PbCaZr2O6 (P4/mmm) / DFT (PBEsol) (remark: doubtful) / m_e* 0.69 m₀
CdZn4O5 (Imm2, #44) / DFT (PBE) / m_e* 0.10 m₀
Cs2ZnSeSO6 (R-3m, #166), R-3m order with 100% unlike pairs / DFT (PBEsol) / m_e* 0.59 m₀
Zn3S2Se (P3m1, #156), +4.5% biaxial strain in the (0001) plane / DFT (r2SCAN) / m_e* 0.16 m₀
YScInN3 (P3m1, #156) / DFT (LDA) / m_e* 0.47 m₀
Ag6SiMoO8 (R3, #146) / PBEsol+U (remark: doubtful: it relaxed to a cell whose proportions differ from the given one's by over 8%) / m_e* 0.61 m₀
CaCdF4 (P4/mmm), +1.6% biaxial strain in the (100) plane / DFT (LDA) / m_e* 0.49 m₀
PbSbS2Br (C2/m, #12), +2% uniaxial strain along [100] / r2SCAN+rVV10 / m_e* 0.36 m₀